formula; space group; functional; remark; result
Zn3B7O13Cl; F-43c; r2SCAN; -; conduction-band effective mass 0.60 m_e
CdCeKBr6; P-31c; r2SCAN+U; -; magnetic moment at the Ce site 1.01 μB
Pb2TlKCl8; P2/m; HSE06; -; calculated energy band gap 2.30 eV
Co3Ni5; Pmm2; r2SCAN; metallic, and in good metals electrons carry most of the heat; "B/G 2.59; longitudinal acoustic velocity 6.05 km s⁻¹; shear wave velocity 3.05 km s⁻¹; Debye velocity 3.42 km s⁻¹; Debye temperature θ_D 464 K; minimum lattice contribution to the thermal conductivity 1.4 W/mK"
Y2MgPt4Si3; P-4m2; r2SCAN; -; "ħω_p 4.28 eV; Fermi-surface rms average of v_F 5.32 ×10⁵ m/s; ρ_0λ product 14.5 ×10⁻¹⁶ Ω m²; ħω_p,min 3.11 eV; maximum plasma frequency 4.76 eV; ρλ along the most favorable axis 11.6 ×10⁻¹⁶ Ω m²"
WIn2O6; P42/mnm; r2SCAN; -; "elastic shear modulus 79.1 GPa; modulus of elasticity 209 GPa; Poisson ratio (ν) 0.32; density ρ 7.63 g cm⁻³; bulk modulus B 193 GPa; elastic anisotropy index Aᵁ 1.7"
beta-SiB3; -; r2SCAN; -; "average atomic basin volume of silicon from Bader analysis 12.9 Å3; average atomic basin volume of boron from Bader analysis 9.3 Å3"
Al8CoSc2; P4/mmm; r2SCAN; -; "shortest Co–Al distance 2.42 Å; shortest Al–Al distance 2.59 Å; shortest Sc–Al distance 2.88 Å"
Sr2LiKI6; R3; r2SCAN+rVV10; -; "energy above the hull (EAH) 51 meV atom⁻¹; cohesive energy E_c 3.25 eV/atom; density ρ 3.86 g cm⁻³; formation enthalpy with spin-orbit coupling -1.722 eV/atom"
Co3TiB2; P6/mmm; r2SCAN; -; "shortest Co–B distance 2.00 Å; shortest Ti–B distance 2.77 Å"
MoMgO4; P2/c; r2SCAN; -; "stiffness matrix element C11 199 GPa; stiffness matrix element C12 122 GPa; stiffness matrix element C13 103 GPa; stiffness matrix element C22 203 GPa; stiffness matrix element C23 104 GPa; stiffness matrix element C33 151 GPa"
IrTa3Hf2; P63/mmc; r2SCAN; -; "L* (CIELAB colour) 82; CIELAB red-green coordinate a* -1; CIELAB yellow-blue coordinate b* 7; CIELAB chroma 7"
CsSrAg2Te4; I4mm; r2SCAN+rVV10; -; formation energy from the elements -0.84 eV/atom
Y4C2Se; R-3m; r2SCAN+rVV10; -; density of states at the Fermi energy 0.38 per eV per atom
RhNiKF6; Imma; r2SCAN+U; -; "energy above the hull (EAH) 16 meV atom⁻¹; density ρ 3.89 g cm⁻³"
PdTlLi2Br6; P-1; r2SCAN+rVV10; -; Pd-site μ_spin magnitude (incl. SOC) 0.48 μB
Ag3PTe4; Pmn21; r2SCAN+rVV10; -; "energy above the hull (EAH) 83 meV atom⁻¹; cohesive energy E_c 2.85 eV/atom; density ρ 6.05 g cm⁻³; formation enthalpy with spin-orbit coupling 0.039 eV/atom"
FeGdRbO3; P21/m; r2SCAN+U; -; valence-band separation E_v1 − E_v2 within the VBM spin channel 0.16 eV
CsRb2IrCl6; Pmmn; r2SCAN+rVV10; -; "V_zz(Cs) 5.21 ×10²¹ V/m²; asymmetry parameter of the electric field gradient at Cs 0.75; modulus of the cesium nuclear quadrupole coupling e²Qq/h 0.432 MHz; maximum cesium nuclear quadrupole resonance (NQR) frequency 0.087 MHz; V_zz(Rb) 3.04 ×10²¹ V/m²; asymmetry parameter of the electric field gradient at Rb 0.45"
Sn2RhMg6; P-62m; r2SCAN; -; "unscreened Drude plasma energy 4.69 eV; minimum Drude plasma frequency over polarization directions 3.95 eV; lowest plasmon energy ħω_pl 12.23 eV; −ε_1/ε_2 at 633 nm 0.04; solar absorptivity of the opaque material 37 %; luminous transmittance T_lum for a 10 nm thin film 16 %"
CuCo3La2Ge4; P-4m2; r2SCAN; metallic, and in good metals electrons carry most of the heat; "B/G 1.60; longitudinal acoustic velocity 5.01 km s⁻¹; shear wave velocity 2.92 km s⁻¹; Debye velocity 3.24 km s⁻¹; Debye temperature θ_D 371 K; minimum lattice contribution to the thermal conductivity 0.89 W/mK"
Ni3GeS4; C2; r2SCAN; -; "B/G 2.23; longitudinal acoustic velocity 5.38 km s⁻¹; shear wave velocity 2.85 km s⁻¹; Debye velocity 3.18 km s⁻¹; Debye temperature θ_D 368 K; minimum lattice contribution to the thermal conductivity 0.93 W/mK"
Cr2AlScS6; R3; r2SCAN; -; "valence band effective density of states N_v at room temperature 2.5e+19 per cm³; valence-band separation E_v1 − E_v2 within the VBM spin channel 0.09 eV; depth of the opposite-spin valence-band top below the VBM 0.16 eV"
β-Li3N; -; r2SCAN shifted to the HSE06 gap; -; "calculated blueshift of the absorption onset from the bandgap 1.06 eV; photon energy at which the direct absorption coefficient reaches 10 μm⁻¹ 3.67 eV; α at 589 nm (direct transitions only) 0.00 per μm; maximum theoretical PV efficiency for a 0.5-micrometer-thick absorber (direct absorption only) 1.3 %"
GaIn4Ag3Ba2; P-4m2; r2SCAN; -; "Im ε_inter at ħω = 0.5 eV 74; Im ε_inter at ħω = 0.75 eV 43; Im ε_inter at ħω = 1 eV 27; Im ε_inter at ħω = 1.25 eV 26; Im ε_inter at ħω = 1.5 eV 24; Im ε_inter at ħω = 2 eV 12"
Cs6HI3Cl2; C2/m; r2SCAN+rVV10; -; "chlorine 3p occupation number per atom 5.8; centre of gravity of the occupied Cl 3p states with respect to the top of the valence band -2.43 eV"
Li3CrO4; Pc; r2SCAN+U; -; V/N 10.4 Å³/atom
GaCs2Sb2; Pnma; r2SCAN+rVV10; -; "electron effective mass along [001] 0.31 m_e; conduction-band effective mass along a 0.75 m_e; electron effective mass along b 1.5 m_e"
AgYSe2; P212121; HSE06; -; calculated energy band gap 2.05 eV
Mg2Au5Ge; Cmmm; r2SCAN; -; "shortest Au–Ge distance 2.82 Å; shortest Mg–Au distance 2.87 Å; shortest Au–Au distance 2.88 Å"
GaRhCoTa; F-43m; r2SCAN; -; "average atomic basin volume of tantalum from Bader analysis 13.3 Å3; average atomic basin volume of cobalt from Bader analysis 12.6 Å3; average atomic basin volume of rhodium from Bader analysis 17.9 Å3; average atomic basin volume of gallium from Bader analysis 12.7 Å3"
Zn2RhMn; I4/mmm; r2SCAN; -; "V_zz(Zn) -3.85 ×10²¹ V/m²; asymmetry parameter of the electric field gradient at Zn 0.00; modulus of the zinc nuclear quadrupole coupling e²Qq/h 11.4 MHz; maximum zinc nuclear quadrupole resonance (NQR) frequency 3.41 MHz"